Computed values

hafnon (hafnium orthosilicate), V(O), net spin 1 μB at charge +1 and 0 μB at charge 0 by DD-r2SCAN (remark: one charge is never the lowest (negative U); such values missed their lab check) => emission width at 0 K (electron capture at charge +1) 0.59 eV, emission width at 0 K (hole capture at charge 0) 0.60 eV
baddeleyite-type hafnia, Rh(i), net spin 1 μB at charge +2 and 0 μB at charge +1 by HSE06 (remark: the host also self-traps holes; such values missed their lab check) => emission width at 0 K (hole capture at charge +1) 0.48 eV
β-gallium(III) oxide, C(O), on the O site with 3 Ga neighbours at a mean 1.87 Å, net spin 1 μB at charge +1 and 0 μB at charge 0 by HSE06 (remark: one charge is never the lowest (negative U); such values missed their lab check) => emission width at 0 K (electron capture at charge +1) 0.63 eV
4H-silicon carbide, Ti(Si), on the quasi-cubic site of Si, net spin 0 μB at charge 0 and 1 μB at charge -1 by DD-r2SCAN (remark: such values missed their lab check) => emission width at 0 K (hole capture at charge -1) 0.41 eV
beta-silicon nitride [P63/m], Re(Si), net spin 1 μB at charge 0 and 0 μB at charge -1 by HSE06 (remark: such values missed their lab check) => emission width at 0 K (electron capture at charge 0) 0.49 eV, emission width at 0 K (hole capture at charge -1) 0.49 eV
quartz (silicon dioxide) [P3221], H(i), net spin 1 μB at charge 0 and 0 μB at charge -1 by r2SCAN (remark: one charge is never the lowest (negative U); such values missed their lab check) => emission width at 0 K (hole capture at charge -1) 0.67 eV
diamond cubic silicon [Fd-3m], Fe(Si), net spin 4 μB at charge 0 and 5 μB at charge -1 by HSE06 (remark: the spin is unsure; such values missed their lab check) => emission width at 0 K (electron capture at charge 0) 0.10 eV
wurtzite gallium(III) nitride [P63mc], F(N), net spin 1 μB at charge +1 and 0 μB at charge 0 by DD-r2SCAN (remark: one charge is never the lowest (negative U); such values missed their lab check) => emission width at 0 K (hole capture at charge 0) 0.45 eV